Computed values

AgHg2BS4 (space group Pmn21); r2SCAN+rVV10; heat of formation: -0.28 eV/atom